DFT results

ωB97M-V/SMD//B3LYP-D4 gives the second intermediate in the aqueous oxidation of the Si-Ge bond of SiH(OH)2-GeH3 (a cluster model of SiGe) by H2O2 with HCl (3 further explicit waters, etchant at 1 mol/L, its parts already together, multistep oxidation; at this point: adduct) a Si-Ge Wiberg bond order (bond to the leaving group) of 0.90, an intrinsic atomic orbital charge on the central Si of 1.24 e and an intrinsic atomic orbital charge on the leaving Ge of 0.16 e.